DFT results

Formula & System & Theory & Remark & Quadrupole coupling eQVzz/h of ⁶⁹Ga [MHz] & Net spin on the atom (in its Voronoi cell) [electrons] \\
\hline
GaN (gallium nitride) & calcium-manganese pair (CaGa–MnGa), charge -1, spin 2, about Cs symmetry, nucleus: Ga with 4 N at 1.90 to 1.96 Å, 3.29 Å from the atom with the most spin, mean of 2 alike & PBEsol on HSE06 geometries & - & -10.7 & 0.010 \\
beta-gallium oxide & vacancy on the gallium sublattice (VGa), charge +1, spin 1, on the Ga site with 4 O at a mean 1.84 Å, about C1 symmetry, nucleus: Ga with 6 O at 1.91 to 2.17 Å, 8.55 Å from the atom with the most spin & PBEsol on HSE06 geometries & a lower, rearranged state exists; the state is in doubt & 22.7 & 0.000 \\